{"compound": "ordered Ga₀.₅Al₀.₅N", "space_group": "R3m, rhombohedral", "method": "PBE", "energy per atom referenced to the P-4m2 atomic arrangement [meV atom⁻¹]": 3.982}
{"compound": "ordered GaP₀.₅As₀.₅", "space_group": "F-43m, cubic", "method": "GFN1-xTB (tight binding)", "energy per atom referenced to the P-4m2 atomic arrangement [meV atom⁻¹]": 3.320}
{"compound": "ordered Al₀.₅Ga₀.₅P", "space_group": "R3m, rhombohedral", "method": "PBE", "energy per atom referenced to the P-4m2 atomic arrangement [meV atom⁻¹]": -0.679}
{"compound": "ordered Hg₀.₅Cd₀.₅Te", "space_group": "F-43m, cubic", "method": "rev-vdW-DF2", "energy per atom referenced to the P-4m2 atomic arrangement [meV atom⁻¹]": -0.861}
{"compound": "GaAlSb2", "space_group": "F-43m", "method": "PBEsol", "energy per atom referenced to the P-4m2 atomic arrangement [meV atom⁻¹]": -0.794}
{"compound": "LiAlI4", "space_group": "P21/m", "method": "LDA", "remark": "doubtful: it includes the strain energy of another functional's geometry", "energy per atom referenced to the P-4m2 atomic arrangement [meV atom⁻¹]": -129.1}
{"compound": "Cs2Sn2Cl3Br3", "space_group": "P4mm", "method": "PET-OMat-S (machine-learned potential)", "energy per atom referenced to the P-4m2 atomic arrangement [meV atom⁻¹]": -1.395}
{"compound": "ordered Al₀.₅Ga₀.₅As", "space_group": "F-43m, cubic", "method": "r2SCAN", "remark": "doubtful: it includes the strain energy of another functional's geometry", "energy per atom referenced to the P-4m2 atomic arrangement [meV atom⁻¹]": -0.899}
{"compound": "ordered MgS₀.₅Se₀.₅", "space_group": "F-43m, cubic", "method": "r2SCAN", "energy per atom referenced to the P-4m2 atomic arrangement [meV atom⁻¹]": 2.462}
{"compound": "ordered In₀.₅Al₀.₅Sb", "space_group": "Ima2, orthorhombic", "method": "PBEsol", "energy per atom referenced to the P-4m2 atomic arrangement [meV atom⁻¹]": 3.160}
{"compound": "RbYCdN2", "space_group": "Ima2", "method": "PBEsol", "energy per atom referenced to the P-4m2 atomic arrangement [meV atom⁻¹]": 108.8}
{"compound": "ordered Cd₀.₅Zn₀.₅S", "space_group": "F-43m, cubic", "method": "MACE-MPA-0 (machine-learned potential)", "energy per atom referenced to the P-4m2 atomic arrangement [meV atom⁻¹]": 15.35}
{"compound": "InGaSb2", "space_group": "F-43m", "method": "HSE06", "remark": "doubtful: it includes the strain energy of another functional's geometry", "energy per atom referenced to the P-4m2 atomic arrangement [meV atom⁻¹]": 8.035}
{"compound": "ordered In₀.₂₅Ga₀.₇₅Sb", "space_group": "I-42m, tetragonal", "system": "ordered, space group Fmm2", "method": "PET-OMat-S (machine-learned potential)", "energy per atom referenced to the P-4m2 atomic arrangement [meV atom⁻¹]": -1.219}